Calculated properties

Formula & Space group & Functional & Electron MFP at 300 K from r²SCAN [nm] \\
\hline
SrAu$_5$ & #191 & phonons alone in r2SCAN, at 300 K & 8.9 \\
Nb$_3$PdAu & #107 & phonons alone in r2SCAN, at 300 K & 8.0 \\
Ac$_4$Sb$_3$Br & #221 & phonons alone in r2SCAN, at 300 K & 7.2 \\
MoBeB & P-6m2 & phonons alone in r2SCAN, at 300 K & 11.7 \\
GaZr$_2$GeTe$_2$ & #115 & phonons alone in r2SCAN, at 300 K & 13.0 \\
LiCu$_2$Si & #225 & phonons alone in r2SCAN, at 300 K & 18.3 \\
δ′-dititanium nitride & - & phonons alone in r2SCAN, at 300 K & 5.3 \\
ThIrGa & #189 & phonons alone in r2SCAN, at 300 K & 4.0 \\
KNb4O6 & P4/mmm & phonons alone in r2SCAN, at 300 K & 4.2 \\
NaCaNi$_2$N$_2$ & #115 & phonons alone in r2SCAN, at 300 K & 40.9 \\
Sc$_3$As$_2$S & #71 & phonons alone in r2SCAN, at 300 K & 11.6 \\
TiCuGa2 & P4/mmm & phonons alone in r2SCAN, at 300 K & 11.9 \\